LAK on r²SCAN geometries predicts that an H atom (neighbours In at 1.90 Å (which has 5 O), In at 1.97 Å (3 O); nearest O at 2.65 and 2.88 Å) at an O vacancy holding one H (charge 0; as H on metal; the missing O was bonded to 2 In and 1 Zn; nearest metals In at 1.6 Å, Zn at 2.4 Å, In at 2.4 Å, Ga at 3.0 Å and In at 3.7 Å) in amorphous InGaZnO4 of low density (4.75 g/cm³) (remark: a learned potential made the glass; it may ionize in a larger cell; this form is never the stable one in HSE06) has a s-orbital spin population in the atom's PAW sphere of 0.045 electrons. HSE06 on r²SCAN geometries gives a Ga atom (neighbours O at 1.79, 1.79 and 1.83 Å; nearest metal Ga at 2.73 Å; 1.98 Å from the defect) at an O vacancy with one H 2.2 Å away (charge 0; as H on metal; the missing O was bonded to 2 Ga and 1 Zn; the metals nearest to the vacant site are Ga at 1.8 Å, Ga at 2.0 Å, Zn at 2.4 Å, Ga at 3.1 Å and Ga at 3.1 Å) in amorphous Ga-Zn oxide (Ga:Zn = 5:1) (remark: a learned potential made the glass; this form is never the stable one in HSE06) a s-orbital spin population in the atom's PAW sphere of 0.030 electrons, a p-orbital spin population in the atom's PAW sphere of 0.081 electrons and a d spin density integrated over the atom's PAW sphere of 0.021 electrons. HSE06 on r²SCAN geometries predicts that an O atom (neighbours Ga at 1.89 Å (which has 3 O), Ga at 1.90 Å (4 O), Ga at 1.92 Å (4 O); 2.17 Å from the defect) at an O vacancy holding one H (charge 0; as H on metal; the missing O was bonded to 1 In and 2 Ga; nearest metals Ga at 1.7 Å, In at 1.9 Å, Ga at 2.3 Å, Ga at 3.3 Å and In at 3.4 Å) in amorphous In-Ga-O with In:Ga = 1:5 (remark: a learned potential made the glass; this form is never the stable one in HSE06) has a s-orbital spin population in the atom's PAW sphere of 0.010 electrons and a p-orbital spin population in the atom's PAW sphere of 0.044 electrons. HSE06 on r²SCAN geometries gives an O atom (neighbours Zn at 1.93 Å (which has 4 O), Zn at 1.96 Å (3 O), Zn at 2.03 Å (4 O), Zn at 2.05 Å (4 O); 3.23 Å from the defect) at an O vacancy holding one H (charge 0; as H on metal; the missing O was bonded to 4 Zn; nearest metals Zn at 1.9 Å, Zn at 1.9 Å, Zn at 2.2 Å, Zn at 2.7 Å and Zn at 2.9 Å) in amorphous Ga-Zn oxide (Ga:Zn = 1:5) (remark: a learned potential made the glass; it may ionize in a larger cell; this form is never the stable one in HSE06) a s-orbital spin population in the atom's PAW sphere of 0.005 electrons and a p-orbital spin population in the atom's PAW sphere of 0.037 electrons. r2SCAN predicts that an H atom (neighbours Ga at 1.54 Å (which has 3 O); nearest O at 2.26 and 2.53 Å) at an O vacancy with one H 3.9 Å away (charge 0; as H on metal; the missing O was bonded to 1 In and 2 Ga; the metals nearest to the vacant site are Ga at 1.4 Å, In at 2.2 Å, In at 2.5 Å, In at 2.6 Å and In at 3.6 Å) in amorphous In-Ga oxide (In:Ga = 3:1) (remark: a learned potential made the glass; this form is never the stable one in HSE06) has a s-orbital spin population in the atom's PAW sphere of 0.005 electrons. LAK on r²SCAN geometries gives an O atom (neighbours Ga at 1.85 Å (which has 3 O), Zn at 2.00 Å (4 O), Zn at 2.03 Å (4 O), In at 2.34 Å (6 O); 2.34 Å from the defect) at an O vacancy with one H 3.3 Å away (charge 0; as H on metal; the missing O was bonded to 1 Ga and 3 Zn; the metals nearest to the vacant site are Ga at 1.7 Å, In at 1.9 Å, Zn at 2.2 Å, Ga at 3.3 Å and In at 3.8 Å) in a-InGaZnO (In:Ga:Zn = 3:2:1) (remark: a learned potential made the glass; this form is never the stable one in HSE06) a s-orbital spin population in the atom's PAW sphere of 0.006 electrons and a p-orbital spin population in the atom's PAW sphere of 0.083 electrons. LAK on r²SCAN geometries gives an In atom (neighbours O at 2.02, 2.15, 2.15 and 2.61 Å; nearest metal Ga at 2.94 Å; 2.02 Å from the defect) with the most spin in its sphere at an O vacancy with one H 2.4 Å away (charge 0; as H on metal; the missing O was bonded to 2 In, 1 Ga and 1 Zn; the metals nearest to the vacant site are In at 2.0 Å, In at 2.1 Å, Ga at 2.2 Å, Zn at 2.5 Å and Zn at 3.6 Å) in amorphous In-Ga-Zn oxide (In:Ga:Zn = 1:3:2) (remark: a learned potential made the glass; this form is never the stable one in HSE06) a s-orbital spin population in the atom's PAW sphere of 0.155 electrons, a p-orbital spin population in the atom's PAW sphere of 0.099 electrons and a d spin density integrated over the atom's PAW sphere of -0.002 electrons. HSE06 on r²SCAN geometries gives an O atom (neighbours In at 2.03 Å (which has 5 O), In at 2.08 Å (4 O), In at 2.16 Å (6 O); 3.38 Å from the defect) at an O vacancy holding one H (charge 0; as H on metal; the missing O was bonded to 3 In; nearest metals In at 2.1 Å, In at 2.1 Å, In at 2.2 Å, In at 3.1 Å and Zn at 3.5 Å) in amorphous In-Zn-O with In:Zn = 5:1 (remark: a learned potential made the glass; the structure isn't a minimum in HSE06; it may ionize in a larger cell; this form is never the stable one in HSE06) a s-orbital spin population in the atom's PAW sphere of 0.007 electrons and a p-orbital spin population in the atom's PAW sphere of 0.104 electrons. LAK on r²SCAN geometries gives an O atom (neighbours Ga at 1.84 Å (which has 3 O), Ga at 1.88 Å (5 O), Zn at 2.01 Å (4 O), Zn at 2.49 Å (5 O); 4.88 Å from the defect) at an O vacancy holding one H (charge 0; as H on metal; the missing O was bonded to 1 In and 2 Ga; nearest metals Ga at 1.8 Å, Ga at 2.3 Å, Ga at 3.1 Å, In at 3.4 Å and Ga at 3.5 Å) in a-InGaZnO (In:Ga:Zn = 1:2:1) (remark: a learned potential made the glass; this form is never the stable one in HSE06) a s-orbital spin population in the atom's PAW sphere of 0.009 electrons and a p-orbital spin population in the atom's PAW sphere of 0.077 electrons. HSE06 on r²SCAN geometries gives a Ga atom (neighbours O at 1.86, 1.88, 1.91, 2.02 and 2.06 Å; nearest metal Ga at 2.90 Å; 4.49 Å from the defect) at an O vacancy with one H 2.9 Å away (charge 0; as H on metal; the missing O was bonded to 3 Ga; the metals nearest to the vacant site are Ga at 1.4 Å, Ga at 1.8 Å, Ga at 2.6 Å, Ga at 3.4 Å and Ga at 3.5 Å) in amorphous Ga2O3 (remark: a learned potential made the glass; this form is never the stable one in HSE06) a s-orbital spin population in the atom's PAW sphere of 0.002 electrons, a p-orbital spin population in the atom's PAW sphere of 0.003 electrons and a d spin density integrated over the atom's PAW sphere of 0.002 electrons. HSE06 on r²SCAN geometries predicts that an H atom (neighbours Ga at 1.62 Å (which has 3 O), Zn at 1.97 Å (3 O); nearest O at 2.76 and 2.85 Å) at an O vacancy holding one H (charge 0; as H on metal; the missing O was bonded to 1 Ga and 3 Zn; nearest metals Ga at 2.0 Å, Zn at 2.0 Å, Zn at 2.3 Å, Zn at 2.4 Å and Ga at 3.6 Å) in amorphous Ga-Zn-O with Ga:Zn = 1:2 (remark: a learned potential made the glass; this form is never the stable one in HSE06) has a s-orbital spin population in the atom's PAW sphere of 0.008 electrons. HSE06 on r²SCAN geometries predicts that an In atom (neighbours O at 2.05, 2.09, 2.11, 2.15 and 2.24 Å; nearest metal Ga at 2.95 Å; 2.57 Å from the defect) at an O vacancy with one H 3.0 Å away (charge 0; as H on metal; the missing O was bonded to 2 In, 1 Ga and 1 Zn; the metals nearest to the vacant site are In at 1.9 Å, In at 2.0 Å, In at 2.6 Å, In at 2.9 Å and In at 3.4 Å) in a-InGaZnO (In:Ga:Zn = 2:3:1) (remark: a learned potential made the glass; the structure isn't a minimum in HSE06; this form is never the stable one in HSE06) has a s-orbital spin population in the atom's PAW sphere of 0.001 electrons, a p-orbital spin population in the atom's PAW sphere of -0.001 electrons and a d spin density integrated over the atom's PAW sphere of 0.001 electrons. r2SCAN predicts that an In atom (neighbours O at 2.02, 2.04, 2.29, 2.30 and 2.31 Å; nearest metal Zn at 3.11 Å; 5.12 Å from the defect) at an O vacancy with one H 2.7 Å away (charge 0; as H on metal; the missing O was bonded to 3 In; the metals nearest to the vacant site are In at 1.7 Å, Zn at 2.4 Å, In at 2.5 Å, Zn at 2.5 Å and Zn at 3.2 Å) in amorphous In-Zn oxide (In:Zn = 2:1) (remark: a learned potential made the glass; the structure isn't a minimum in HSE06; it may ionize in a larger cell; this form is never the stable one in HSE06) has a s-orbital spin population in the atom's PAW sphere of 0.001 electrons, a p-orbital spin population in the atom's PAW sphere of 0.000 electrons and a d spin density integrated over the atom's PAW sphere of 0.000 electrons. HSE06 on r²SCAN geometries predicts that an In atom (neighbours O at 2.08, 2.08, 2.10, 2.18 and 2.34 Å; nearest metal Zn at 3.13 Å; 4.15 Å from the defect) at an O vacancy holding one H (charge 0; as H on metal; the missing O was bonded to 2 In and 2 Zn; nearest metals Zn at 1.8 Å, In at 2.1 Å, Zn at 2.5 Å, In at 2.5 Å and Zn at 3.7 Å) in a-InGaZnO (In:Ga:Zn = 3:1:1) (remark: a learned potential made the glass; it may ionize in a larger cell; this form is never the stable one in HSE06) has a s-orbital spin population in the atom's PAW sphere of 0.004 electrons, a p-orbital spin population in the atom's PAW sphere of 0.001 electrons and a d spin density integrated over the atom's PAW sphere of 0.000 electrons. LAK on r²SCAN geometries predicts that an O atom (neighbours Ga at 1.84 Å (which has 4 O), Ga at 1.91 Å (5 O), Ga at 1.93 Å (3 O); 2.57 Å from the defect) at an O vacancy with one H 2.4 Å away (charge 0; as H on metal; the missing O was bonded to 2 In and 1 Ga; the metals nearest to the vacant site are Ga at 1.7 Å, In at 2.0 Å, In at 2.6 Å, In at 3.1 Å and Ga at 3.5 Å) in amorphous In-Ga oxide (In:Ga = 1:2) (remark: a learned potential made the glass; this form is never the stable one in HSE06) has a s-orbital spin population in the atom's PAW sphere of 0.007 electrons and a p-orbital spin population in the atom's PAW sphere of 0.050 electrons. LAK on r²SCAN geometries gives an H atom (neighbours In at 1.92 Å (which has 4 O), In at 2.16 Å (5 O); nearest O at 2.53 and 2.68 Å) at an O vacancy holding one H (charge 0; as H on metal; the missing O was bonded to 1 In, 1 Ga and 1 Zn; nearest metals Zn at 1.7 Å, Ga at 1.8 Å, In at 2.3 Å, Zn at 3.4 Å and Zn at 3.5 Å) in a-InGaZnO (In:Ga:Zn = 5:1:6) (remark: a learned potential made the glass; it may ionize in a larger cell; this form is never the stable one in HSE06) a s-orbital spin population in the atom's PAW sphere of 0.017 electrons. HSE06 on r²SCAN geometries predicts that an O atom (neighbours In at 2.11 Å (which has 5 O), In at 2.15 Å (5 O), In at 2.19 Å (6 O); 2.65 Å from the defect) at an O vacancy with one H 2.0 Å away (charge 0; as H on metal; the missing O was bonded to 3 In and 1 Zn; the metals nearest to the vacant site are In at 1.9 Å, Ga at 1.9 Å, In at 2.5 Å, In at 3.0 Å and Zn at 3.0 Å) in a-InGaZnO (In:Ga:Zn = 4:1:1) (remark: a learned potential made the glass; the structure isn't a minimum in HSE06; it may ionize in a larger cell; this form is never the stable one in HSE06) has a s-orbital spin population in the atom's PAW sphere of 0.005 electrons and a p-orbital spin population in the atom's PAW sphere of 0.070 electrons. LAK on r²SCAN geometries gives a Zn atom (neighbours O at 1.90, 1.91 and 1.94 Å; nearest metal In at 2.97 Å; 1.89 Å from the defect) at an O vacancy with one H 2.0 Å away (charge 0; as H on metal; the missing O was bonded to 2 In and 2 Zn; the metals nearest to the vacant site are Zn at 1.9 Å, In at 2.0 Å, In at 2.2 Å, Zn at 3.0 Å and Zn at 3.3 Å) in amorphous In-Zn oxide (In:Zn = 1:2) (remark: a learned potential made the glass; it may ionize in a larger cell; this form is never the stable one in HSE06) a s-orbital spin population in the atom's PAW sphere of 0.013 electrons, a p-orbital spin population in the atom's PAW sphere of 0.025 electrons and a d spin density integrated over the atom's PAW sphere of 0.013 electrons. HSE06 on r²SCAN geometries predicts that a Ga atom (neighbours O at 1.80, 1.82 and 1.84 Å; nearest metal Zn at 2.66 Å; 2.26 Å from the defect) at an O vacancy holding one H (charge 0; as H on metal; the missing O was bonded to 2 Ga and 1 Zn; nearest metals Ga at 1.7 Å, Zn at 2.0 Å, Ga at 2.3 Å, Zn at 3.2 Å and Ga at 3.3 Å) in a-InGaZnO (In:Ga:Zn = 1:3:6) (remark: a learned potential made the glass; this form is never the stable one in HSE06) has a s-orbital spin population in the atom's PAW sphere of 0.038 electrons, a p-orbital spin population in the atom's PAW sphere of 0.078 electrons and a d spin density integrated over the atom's PAW sphere of 0.022 electrons. r2SCAN predicts that an H atom (neighbours Ga at 1.63 Å (which has 3 O), Zn at 1.87 Å (3 O); nearest O at 2.77 and 2.81 Å) at an O vacancy holding one H (charge 0; as H on metal; the missing O was bonded to 2 Ga and 1 Zn; nearest metals Zn at 1.7 Å, Ga at 1.8 Å, Ga at 2.2 Å, Zn at 3.8 Å and Zn at 3.8 Å) in amorphous Ga-Zn-O with Ga:Zn = 2:1 (remark: a learned potential made the glass; the structure isn't a minimum in HSE06; it may ionize in a larger cell; this form is never the stable one in HSE06) has a s-orbital spin population in the atom's PAW sphere of 0.008 electrons. r2SCAN gives an O atom (neighbours Ga at 1.84 Å (which has 4 O), Ga at 1.86 Å (5 O), Zn at 1.95 Å (3 O); 3.84 Å from the defect) at an O vacancy holding one H (charge 0; as H on metal; the missing O was bonded to 1 Ga and 2 Zn; nearest metals Ga at 1.7 Å, Zn at 2.0 Å, Zn at 2.1 Å, Ga at 2.9 Å and Zn at 3.3 Å) in amorphous Ga-Zn oxide (Ga:Zn = 1:1) (remark: a learned potential made the glass; it may ionize in a larger cell; this form is never the stable one in HSE06) a s-orbital spin population in the atom's PAW sphere of 0.005 electrons and a p-orbital spin population in the atom's PAW sphere of 0.031 electrons.